Calculations on NaMnPO5 (P-1) (+1.5% shear strain between [001] and [010]) with DFT (r2SCAN) yield an average nearest-neighbor distance ⟨d_NN⟩ of 1.686 Å, a shortest P–neighbor distance in the first coordination shell of 1.539 Å and a longest P bond length in the first coordination shell of 1.544 Å. With DFT (r2SCAN), we obtain for magnesium mercury selenide (Mg2Hg3Se5) (I-4m2) (fixed Mg2Hg3S5 cell) an average nearest-neighbor distance ⟨d_NN⟩ of 2.496 Å and an avg. NN distance at the Se site (4 neighbors) of 2.521 Å. With DFT (PBEsol), we obtain for intermetallic Zn3PrBi2 (P-3m1) (fixed Li3PrBi2 cell) an average nearest-neighbor distance ⟨d_NN⟩ of 2.894 Å and an avg. 1NN shell distance (Zn site) of 3.143 Å. Calculations on In1 S3 Sb3 Te3 (Pm) (fixed BiSb3S3Te3 cell) with r2SCAN+D3(BJ) yield an average nearest-neighbor distance ⟨d_NN⟩ of 2.703 Å and an avg. NN distance at the In site (6 neighbors) of 2.858 Å. Calculations on hafnium molybdenum arsenide (Hf2MoAs6) (C222) (fixed Nb2MoAs6 cell) with DFT (r2SCAN) yield an average nearest-neighbor distance ⟨d_NN⟩ of 2.719 Å and an avg. NN distance at the Hf site (12 neighbors) of 2.945 Å. Calculations on Zn2ScPN4 (I-4) (on the lattice of Zn2GaPN4) with DFT (PBEsol) yield an average nearest-neighbor distance ⟨d_NN⟩ of 1.776 Å and an avg. NN distance at the Sc site (4 neighbors) of 2.024 Å. Calculations on cobalt chromium rhodium selenide (CoCrRhSe4) (Cm) (fixed CoTiRhSe4 cell) with DFT (r2SCAN) yield an average nearest-neighbor distance ⟨d_NN⟩ of 2.477 Å and an avg. NN distance at the Cr site (9 neighbors) of 2.761 Å. With DFT (PBEsol), we obtain for gallium aluminum arsenide (GaAlAs2) (P-4m2) (+5.4% shear, axes [100] and [001]) an average nearest-neighbor distance ⟨d_NN⟩ of 2.430 Å, a shortest As–neighbor distance in the first coordination shell of 2.426 Å and a longest As bond length in the first coordination shell of 2.483 Å. Calculations on Cs2MnCl5Br (I4mm) (spins 120° spiral) with DFT (PBEsol) yield an average nearest-neighbor distance ⟨d_NN⟩ of 2.579 Å. Calculations on intermetallic NbRh5 (Cmmm) ((010) in-plane biaxial strain of -2.4%, no out-of-plane cell relaxation) with DFT (r2SCAN) yield an average nearest-neighbor distance ⟨d_NN⟩ of 2.658 Å, a shortest Nb–neighbor distance in the first coordination shell of 2.659 Å and a longest Nb bond length in the first coordination shell of 2.708 Å. With DFT (r2SCAN), we obtain for intermetallic ScZr2Au3Al3 (Amm2) (fixed ScZr2Cu3Al3 cell) an average nearest-neighbor distance ⟨d_NN⟩ of 2.612 Å and an avg. NN distance at the Au site (9 neighbors) of 2.680 Å. Calculations on potassium niobium oxide (KNbO3) (P4mm) (+1.8% shear, axes [110] and [001]) with hybrid DFT (HSE06) yield an average nearest-neighbor distance ⟨d_NN⟩ of 2.048 Å, a shortest O–neighbor distance in the first coordination shell of 1.827 Å and a longest O bond length in the first coordination shell of 2.065 Å.